First-principles data

Mg5Zn2Al in #194 by r2SCAN -> Zn 3d projected DOS at the Fermi level (states/eV per Zn atom) 0.005, Al 3p projected DOS at the Fermi level (states/eV per Al atom) 0.20
SrMgAlSn2 in #119 by r2SCAN -> Sr 4d projected DOS at the Fermi level (states/eV per Sr atom) 0.25, Al 3p projected DOS at the Fermi level (states/eV per Al atom) 0.17, Sn 5s projected DOS at the Fermi level (states/eV per Sn atom) 0.063, Sn 5p projected DOS at the Fermi level (states/eV per Sn atom) 0.43
MgTi in #129 by r2SCAN -> Ti 3d projected DOS at the Fermi level (states/eV per Ti atom) 0.77
MnNb3Se6 in #182 by r2SCAN -> Mn 3d projected DOS at the Fermi level (states/eV per Mn atom) 0.15, Nb 4d projected DOS at the Fermi level (states/eV per Nb atom) 0.89, Se 4p projected DOS at the Fermi level (states/eV per Se atom) 0.10
Sr2Pd3Cu in #166 by r2SCAN -> Sr 4d projected DOS at the Fermi level (states/eV per Sr atom) 0.37, Pd 4d projected DOS at the Fermi level (states/eV per Pd atom) 0.17, Cu 3d projected DOS at the Fermi level (states/eV per Cu atom) 0.10
La2Ir7 in #194 by r2SCAN -> La 5d projected DOS at the Fermi level (states/eV per La atom) 0.26, La 4f projected DOS at the Fermi level (states/eV per La atom) 0.067, Ir 5d projected DOS at the Fermi level (states/eV per Ir atom) 0.91
In2CrF4 in I4/mmm by r2SCAN+U -> In 5s projected DOS at the Fermi level (states/eV per In atom) 0.017, In 5p projected DOS at the Fermi level (states/eV per In atom) 0.37, Cr 3d projected DOS at the Fermi level (states/eV per Cr atom) 0.36, F 2p projected DOS at the Fermi level (states/eV per F atom) 0.027
Cs2Mn2Cl7 in #65 by r2SCAN+U+rVV10 -> Mn 3d projected DOS at the Fermi level (states/eV per Mn atom) 0.14, Cl 3p projected DOS at the Fermi level (states/eV per Cl atom) 0.068
PtBi4 in #15 by r2SCAN+rVV10 -> Pt 5d projected DOS at the Fermi level (states/eV per Pt atom) 0.19, Bi 6s projected DOS at the Fermi level (states/eV per Bi atom) 0.036, Bi 6p projected DOS at the Fermi level (states/eV per Bi atom) 0.34
CaCoIn6 in #123 by r2SCAN -> Ca 3d projected DOS at the Fermi level (states/eV per Ca atom) 0.30, Co 3d projected DOS at the Fermi level (states/eV per Co atom) 1.01, In 5s projected DOS at the Fermi level (states/eV per In atom) 0.047, In 5p projected DOS at the Fermi level (states/eV per In atom) 0.32
TaCo9Al2 in #123 by r2SCAN -> Ta 5d projected DOS at the Fermi level (states/eV per Ta atom) 0.75, Co 3d projected DOS at the Fermi level (states/eV per Co atom) 0.57, Al 3p projected DOS at the Fermi level (states/eV per Al atom) 0.28
Ca2Ga in #62 by r2SCAN -> Ca 3d projected DOS at the Fermi level (states/eV per Ca atom) 0.47, Ga 4s projected DOS at the Fermi level (states/eV per Ga atom) 0.006, Ga 4p projected DOS at the Fermi level (states/eV per Ga atom) 1.18
La3RhAl3Ge2 in P-62m by r2SCAN -> La 5d projected DOS at the Fermi level (states/eV per La atom) 0.51, La 4f projected DOS at the Fermi level (states/eV per La atom) 0.045, Rh 4d projected DOS at the Fermi level (states/eV per Rh atom) 0.24, Al 3p projected DOS at the Fermi level (states/eV per Al atom) 0.17, Ge 4s projected DOS at the Fermi level (states/eV per Ge atom) 0.007, Ge 4p projected DOS at the Fermi level (states/eV per Ge atom) 0.077
Sr3Ir2Ge4 in #12 by r2SCAN -> Sr 4d projected DOS at the Fermi level (states/eV per Sr atom) 0.49, Ir 5d projected DOS at the Fermi level (states/eV per Ir atom) 0.55, Ge 4s projected DOS at the Fermi level (states/eV per Ge atom) 0.033, Ge 4p projected DOS at the Fermi level (states/eV per Ge atom) 0.40
BaCaSi2 in Pmc21 by r2SCAN -> Ba 5d projected DOS at the Fermi level (states/eV per Ba atom) 0.57, Ca 3d projected DOS at the Fermi level (states/eV per Ca atom) 0.29, Si 3p projected DOS at the Fermi level (states/eV per Si atom) 0.18
BaCaLa2Pt in #123 by r2SCAN -> Ba 5d projected DOS at the Fermi level (states/eV per Ba atom) 1.05, Ca 3d projected DOS at the Fermi level (states/eV per Ca atom) 0.34, La 5d projected DOS at the Fermi level (states/eV per La atom) 1.15, La 4f projected DOS at the Fermi level (states/eV per La atom) 0.098, Pt 5d projected DOS at the Fermi level (states/eV per Pt atom) 0.12
NiSeO2 in Pm by r2SCAN+U -> Ni 3d projected DOS at the Fermi level (states/eV per Ni atom) 0.050, Se 4p projected DOS at the Fermi level (states/eV per Se atom) 0.19, O 2p projected DOS at the Fermi level (states/eV per O atom) 0.068
CaNi2Zn9 in #141 by r2SCAN -> Ca 3d projected DOS at the Fermi level (states/eV per Ca atom) 0.79, Ni 3d projected DOS at the Fermi level (states/eV per Ni atom) 0.83, Zn 3d projected DOS at the Fermi level (states/eV per Zn atom) 0.011
Ca2Ir2B in Immm by r2SCAN -> Ca 3d projected DOS at the Fermi level (states/eV per Ca atom) 0.13, Ir 5d projected DOS at the Fermi level (states/eV per Ir atom) 0.26, B 2p projected DOS at the Fermi level (states/eV per B atom) 0.19
Ca2Pd6Ge in #166 by r2SCAN -> Ca 3d projected DOS at the Fermi level (states/eV per Ca atom) 0.10, Pd 4d projected DOS at the Fermi level (states/eV per Pd atom) 0.13, Ge 4s projected DOS at the Fermi level (states/eV per Ge atom) 0.027, Ge 4p projected DOS at the Fermi level (states/eV per Ge atom) 0.40
MnNiRhPt in Pmmm by r2SCAN -> Mn 3d projected DOS at the Fermi level (states/eV per Mn atom) 0.34, Ni 3d projected DOS at the Fermi level (states/eV per Ni atom) 0.87, Rh 4d projected DOS at the Fermi level (states/eV per Rh atom) 0.76, Pt 5d projected DOS at the Fermi level (states/eV per Pt atom) 0.36
Y4AuTe2S in #10 by r2SCAN+rVV10 -> Y 4d projected DOS at the Fermi level (states/eV per Y atom) 0.85, Au 5d projected DOS at the Fermi level (states/eV per Au atom) 0.066, Te 5s projected DOS at the Fermi level (states/eV per Te atom) 0.005, Te 5p projected DOS at the Fermi level (states/eV per Te atom) 0.12, S 3p projected DOS at the Fermi level (states/eV per S atom) 0.042
TaPd3Pt4 in #139 by r2SCAN -> Ta 5d projected DOS at the Fermi level (states/eV per Ta atom) 0.36, Pd 4d projected DOS at the Fermi level (states/eV per Pd atom) 0.66, Pt 5d projected DOS at the Fermi level (states/eV per Pt atom) 0.49
CaAg5 in F-43m by r2SCAN -> Ca 3d projected DOS at the Fermi level (states/eV per Ca atom) 0.37, Ag 4d projected DOS at the Fermi level (states/eV per Ag atom) 0.046